At the r2SCAN level, SrZrGe2O7 in C2 (remark: signs depend on the cell's orientation) shows an electrons' part of the Pockels coefficient (r43) of -0.36 pm/V, an electrons' part of the Pockels coefficient (r32) of -0.37 pm/V, an electrons' part of the Pockels coefficient (r41) of 0.36 pm/V, an electrons' part of the Pockels coefficient (r52) of 0.36 pm/V, an electrons' part of the Pockels coefficient (r61) of 0.17 pm/V and an electrons' part of the Pockels coefficient (r63) of 0.36 pm/V. At the r2SCAN level, Na2PtS2 in Cmc2_1 shows a strongest infrared line of 312 cm-1, a strongest infrared line's intensity of 214 km/mol, a total infrared intensity of 867 km/mol and a highest polar longitudinal frequency of 357 cm-1. According to r2SCAN with spin–orbit coupling, holes in GeO2 (germanium oxide) in Ama2 (remark: The holes are so heavy that they may hop rather than move in bands, which the calculation assumes) has a Seebeck coefficient at 900 K (doping 1e+18 per cm³) of 917 μV/K, a Seebeck coefficient at 900 K (doping 1e+19 per cm³) of 718 μV/K, a Seebeck coefficient at 900 K (doping 1e+20 per cm³) of 520 μV/K and a Seebeck coefficient at 900 K (doping 1e+21 per cm³) of 323 μV/K. At the r2SCAN level, HgB4O7 (mercury tetraborate) in Pmn2_1 (300 K) shows a median free path (heat carriers) of 7.1 nm, a median speed (heat carriers) of 2.8 km/s and a median lifetime (heat carriers) of 2.3 ps.